{"compound": "γ-polytype InSe (R3m) where Zn occupies 3.12% of the In sites, dopant density 5.3 × 10²⁰ cm⁻³", "system": "no SOC, bulk layered, periodic neutral dopants at the undoped r2SCAN+rVV10 lattice constants, 3m site beside 3 Se and 1 In, lower half of the layer in z", "method": "TASK on r²SCAN+rVV10 geometries", "remark": "the same calculation in HSE06 missed its lab check; another form is close in energy, and other methods may prefer it", "increase in the optical absorption threshold energy [eV]": 0.530, "hole effective mass from the plasma frequency [m0]": 0.600, "ħω_p [eV]": 1.10}
{"compound": "I-substituted ZnTe (F-43m, 1.56% I occupancy on the Te site, 2.8×10²⁰ cm⁻³)", "system": "without spin-orbit coupling, r2SCAN+rVV10 cell size and shape kept as before doping, periodically spaced neutral dopants", "method": "LAK on r²SCAN geometries", "remark": "the same calculation in HSE06 missed its lab check", "rigid-band blue shift of the absorption edge of the undoped host at the same electron density [eV]": 0.435, "m*_opt (undoped host, rigid bands, same electron concentration) [m0]": 0.234, "unscreened plasma energy Ep for an equal density of conduction electrons in the frozen band structure of the undoped crystal [eV]": 1.28}
{"compound": "ZnSe:Cl (F-43m, [Cl] = 1.4×10²¹ cm⁻³, 6.25% of the Se sublattice)", "system": "periodically doped with neutral impurities, r2SCAN cell parameters from before doping, excluding SOC", "method": "LAK on r²SCAN geometries", "remark": "the same calculation in HSE06 missed its lab check; the sampled k-points may miss some valleys", "absorption-edge upshift ΔE (undoped host + jellium, same electron concentration n) [eV]": 1.370, "optical mass m_opt with the donors replaced by host atoms and jellium at the same free-electron count [m0]": 0.412, "unscreened free-carrier plasma energy of the undoped crystal with as many electrons and a uniform neutralising background [eV]": 2.14}
{"compound": "ZnSe:Na (F-43m, [Na] = 1.4×10²¹ cm⁻³, 6.25% of the Zn sublattice)", "system": "periodically doped with neutral impurities, r2SCAN cell parameters from before doping, excluding SOC", "method": "TASK on r²SCAN geometries", "remark": "the same calculation in HSE06 missed its lab check", "increase in the optical absorption threshold energy [eV]": 0.506, "hole effective mass from the plasma frequency [m0]": 0.877, "ħω_p [eV]": 1.47}
{"compound": "InGaZnO4 (R3m) with Si on 4% of the Zn sites (4.9×10²⁰ cm⁻³)", "system": "crystal with Ga and Zn in separate layers, periodic array of neutral dopants, at the undoped r2SCAN lattice, site symmetry m, no spin-orbit coupling", "method": "r2SCAN", "remark": "the same calculation in HSE06 missed its lab check", "rigid-band blue shift of the absorption edge of the undoped host at the same electron density [eV]": 1.141, "m*_opt (undoped host, rigid bands, same electron concentration) [m0]": 0.415, "unscreened plasma energy Ep for an equal density of conduction electrons in the frozen band structure of the undoped crystal [eV]": 1.81}
{"compound": "MgZnO2 (Pmc21) with 12.5% of the Mg sites occupied by Al (2.6×10²¹ cm⁻³)", "system": "ordered alloy, periodically repeated neutral dopants, lattice constants fixed at the undoped r2SCAN values, no SOC", "method": "TASK on r²SCAN geometries", "remark": "the same calculation in HSE06 missed its lab check", "rigid-band blue shift of the absorption edge of the undoped host at the same electron density [eV]": 1.508, "m*_opt (undoped host, rigid bands, same electron concentration) [m0]": 0.599, "unscreened plasma energy Ep for an equal density of conduction electrons in the frozen band structure of the undoped crystal [eV]": 2.47}
{"compound": "In-site-doped In2O3 (Ia-3) with [Si]/([Si] + [In]) = 1.56% (4.8×10²⁰ cm⁻³)", "system": "uncharged dopants in a regular array, each next to 6 oxygen atoms, r2SCAN lattice as before doping, point symmetry -3 at the dopant, SOC ignored", "method": "r2SCAN", "remark": "the same calculation in HSE06 missed its lab check; another form is close in energy, and other methods may prefer it", "rigid-band blue shift of the absorption edge of the undoped host at the same electron density [eV]": 0.854, "m*_opt (undoped host, rigid bands, same electron concentration) [m0]": 0.329, "unscreened plasma energy Ep for an equal density of conduction electrons in the frozen band structure of the undoped crystal [eV]": 1.41}
{"compound": "S-substituted InSb (F-43m, 6.25% S occupancy on the Sb site, 9.0×10²⁰ cm⁻³)", "system": "without spin-orbit coupling, r2SCAN+rVV10 cell size and shape kept as before doping, periodically spaced neutral dopants", "method": "r2SCAN", "remark": "the same calculation in HSE06 missed its lab check", "rigid-band blue shift of the absorption edge of the undoped host at the same electron density [eV]": 1.156, "m*_opt (undoped host, rigid bands, same electron concentration) [m0]": 0.205, "unscreened plasma energy Ep for an equal density of conduction electrons in the frozen band structure of the undoped crystal [eV]": 2.46}